| crystal | symmetry | case | functional | remark | result |
|---|---|---|---|---|---|
| monoclinic hafnium titanate (HfTiO₄) | #4 | uniaxially strained by -1% along [100] | GGA-PBE | - | strain energy 0.861 meV/atom; axial stress under uniaxial loading (tensile positive) -2.288 GPa |
| tetragonal Ba₂RuCrO₆ | #139 | - | PBE+U | - | cell volume per atom 13.1 Å3/atom |
| orthorhombic Au₄Ga₄Se₆TeS | #38 | - | GGA-PBEsol | doubtful: it includes the strain energy of another functional's geometry | E_f -0.13 eV per atom |
| tetragonal Sr₂ZrPbO₆ | #123 | using the Sr₂ZrRuO₆ cell parameters | DFT-LDA | - | calculated bandgap energy 1.48 eV |
| hexagonal titanium monosilicide (TiSi) | #194 | - | r²SCAN | - | bulk modulus B 116 GPa |
| tetragonal Fe₅CdO₈ | #119 | - | PBE+U | - | E_f -1.64 eV per atom |
| cubic Be₄CuAl | #216 | - | revPBE | - | N(E) within ~0.2 eV of EF 0.138 states/eV per atom |
| tetragonal Ga₂AsBi | #115 | under an applied pressure of 0.5 GPa | optB86b-vdW | - | N(E) within ~0.2 eV of EF 0.425 states/eV per atom; mean Fermi velocity ⟨vF⟩ 9.835 10⁵ m/s |